Calculated properties

| Compound | Space group | System | Theory | Remark | Result |
|---|---|---|---|---|---|
| AsGeNi₅ | P4/mmm | neutral As self-interstitial, 28-atom cell, from the pure elements | MS-PBEl | doubtful: it includes the strain energy of another functional's geometry | formation energy 2.38 eV |
| Ag₃Pt₂ | R3̄m | - | EAM (force field) | without LO-TO splitting | highest zone-center phonon frequency 179 cm-1 |
| OSb₂Sr₄ | I4mm | - | SevenNet-0 (machine-learned potential) | doubtful | volume 30.9 Å³/atom |
| Ni₄O₅Zn | Immm | (001) facet, 21.9 Å film | HSE06 | not the ground state | theoretical band gap 1.91 eV |